First-principles data

- Sr2ZnIn3 [Cm]: r²SCAN NN Zn–In separation 2.81 Å, NN In–In separation 2.95 Å, NN Sr–In separation 3.37 Å
- Ti₃CuGa₂ [Cmmm]: r²SCAN NN Ti–Ga separation 2.73 Å, NN Cu–Ga separation 2.75 Å, NN Ti–Cu separation 2.77 Å